tetragonal InBSb₂ [No. 115]
functional: DFT (LDA)
volume: 24 Å³ per atom